Simulation summary

According to DFT-PBEsol, YMnIr₂Al (space group I-4m2) (remark: not the ground state) has a formation energy from the elements of -0.5 eV atom⁻¹.